Calculated properties

According to r2SCAN+D3(BJ)-ATM, Ga6ScAlO12 [R-3] has a formation enthalpy of -2.40 eV/atom.
At the r2SCAN level, CsLiCdTe2 [I-4m2] shows a formation enthalpy of -1.08 eV/atom.
According to PET-OMat-S (machine-learned potential), SnMoGe2 [Pmc2_1] has a formation enthalpy of 0.32 eV/atom.
At the HSE06 level, ordered ScTa0.5Nb0.5O4 [P2] shows a formation enthalpy of -3.29 eV/atom.
According to PBEsol, Cu4P [I4/m] has a formation enthalpy of -0.01 eV/atom.
According to r2SCAN+D3(BJ), SbAs2P9 [P1] has a formation enthalpy of 0.10 eV/atom.
According to PBEsol, AcCuSeO6 [P312] (remark: doubtful: two programs disagree under PBEsol) has a formation enthalpy of -1.47 eV/atom.
At the rMS-RPBEl level, Hf3In2Al [P4/mmm] shows a formation enthalpy of -0.28 eV/atom.
According to SOGGA11, BaCaCuIn [R3m] (remark: doubtful: it relaxed to a cell whose proportions differ from the given one's by over 8%) has a formation enthalpy of -0.30 eV/atom.
According to PET-OMAD-S (machine-learned potential), In2BiSbSe4 [P2/m] has a formation enthalpy of -0.34 eV/atom.
At the MS2 level, As2O2Se [I4/mmm] shows a formation enthalpy of -0.56 eV/atom.
According to PBEsol, Ti2CrFe [Fm-3m] has a formation enthalpy of -0.17 eV/atom.